Computed values

crystal & space group & system & observed & method & remark & calculated minimum direct band gap [eV] \\
\hline
orthorhombic Sb2Se3 & Pnma & on the r2SCAN+rVV10 structure & smallest direct gap = 1.17 eV (orthorhombic, 298 K) & DD-r2SCANH with spin-orbit coupling & - & 1.31 \\
chromium(III) oxide chloride (CrOCl) & Pmmn & - & band gap = 3.2 eV & r2SCAN+rVV10 & - & 1.72 \\
beta-lithium metagallate & - & on the r2SCAN structure & band gap = 5.2 eV & LAK & - & 4.12 \\
NaSmP2S6 & P21/c & - & - & optB86b-vdW & 4f levels left out & 2.79 \\